- AlN(0001̄):H, neutral Ga atom on Al's site, θ_H = 0.75 ML, cell area 1.00 nm²: r²SCAN+rVV10 Bader charge of the Ga atom (in the second atomic layer) 1.67 e, Bader charge of the Ga atom (in the fourth atomic layer) 1.65 e, Bader charge of the Ga atom (in the sixth atomic layer) 1.65 e
- fivefold-coordinated site on GaF₃(011̄2), top Ga atom (originally bonded to 5 F) carrying 3 tfac (the surface has 3 F fewer; tfac = trifluoroacetylacetonate), periodic surface cell, 2.01 nm² in area: r²SCAN+rVV10 (remark: a state may be metastable) Bader charge of the Ga atom 2.23 e, total Bader charge of the ligands -1.98 e, outward displacement of the Ga atom 1.58 Å, length of the Ga atom's shortest bond to the surface 1.90 Å, number of the Ga atom's remaining bonds to the surface 3